Computed values

## MnPC (Pmm2)
GGA-PBEsol results
remark: doubtful: it includes the strain energy of another functional's geometry
E<sub>f</sub>: 0.5 eV/atom

## Ba2BiNbO6 (Pmm2)
SevenNet-0 (machine-learned potential) results
lowest optical phonon frequency at Γ (imaginary shown as negative): -144.0 cm^-1

## La<sub>3</sub>SmCr<sub>4</sub>O<sub>12</sub> (Pm)
PBE+U results
E<sub>f</sub>: -3.2 eV/atom

## ordered GeS<sub>0.25</sub>Se<sub>0.5</sub>Te<sub>0.25</sub> (Pm)
DFT-LDA results
m<sub>h</sub>* (harmonic average over directions): 0.538 m_0

## ordered In<sub>0.5</sub>Ga<sub>0.5</sub>AsN<sub>2</sub> (P3m1)
r²SCAN results
atomic volume: 14 Å³ per atom

## RhCo (R-3m), (11-20) biaxial strain, ε = -1%
GGA-PBEsol results
N(E) within ~0.2 eV of E<sub>F</sub>: 1.278 states/eV per atom
⟨v<sub>F</sub>⟩: 3.494 10⁵ m/s
spin polarization near E<sub>F</sub>: -13.40 %
largest local spin magnetic moment μ<sub>spin</sub>: 1.643 μ_B
strain energy per atom: 4.179 meV/atom
mean in-plane stress σ<sub>∥</sub> (positive = tensile): -5.340 GPa

## ordered GaTe<sub>0.5</sub>Se<sub>0.25</sub>S<sub>0.25</sub> (P3m1)
r2SCAN+D3(BJ) results
computed minimum direct energy gap: 0.633 eV

## Fe<sub>4</sub>Ni (R-3m), at 4.5 gigapascals
GGA-PBEsol results
N(E) within ~0.2 eV of E<sub>F</sub>: 1.520 states/eV per atom
spin polarization near E<sub>F</sub>: 3.49 %
largest local spin magnetic moment μ<sub>spin</sub>: 2.026 μ_B

## InB<sub>3</sub>N<sub>2</sub>As<sub>2</sub> (Pmm2)
DFT-LDA results
remark: doubtful: it includes the strain energy of another functional's geometry
E<sub>f</sub>: 0.3 eV/atom

## Mg3ZnO4 (C2/m)
GGA-PBE results
E<sub>f</sub>: -2.4 eV/atom

## ordered Sn<sub>0.125</sub>Ge<sub>0.125</sub>Si<sub>0.75</sub> (R3m)
GGA-PBE results
computed minimum direct energy gap: 0.252 eV

## β-GaSe (P6<sub>3</sub>/mmc)
PBE+D3(BJ) results
lowest optical phonon frequency at Γ (imaginary shown as negative): 19.07 cm^-1

## TiSe (P6<sub>3</sub>/mmc), (0001) biaxial strain, ε = +1.2%
GGA-PBEsol results
lowest optical phonon frequency at Γ (imaginary shown as negative): 172.5 cm^-1

## ZrRu<sub>3</sub>C (Pm-3m)
GGA-PBEsol results
lowest optical phonon frequency at Γ (imaginary shown as negative): 164.3 cm^-1

## KLaHfTiO<sub>6</sub> (F-43m)
r²SCAN results
lattice constant a: 7.997 Å
calculated density: 6.498 g/cm³
average nearest-neighbor distance ⟨d<sub>NN</sub>⟩: 2.136 Å
smallest first-neighbour distance of potassium: 2.828 Å
longest K bond length in the first coordination shell: 2.828 Å

## La<sub>2</sub>Ag<sub>2</sub>Ge<sub>3</sub>O<sub>10</sub> (I4/mmm)
DFT-LDA results
computed minimum direct energy gap: 0.960 eV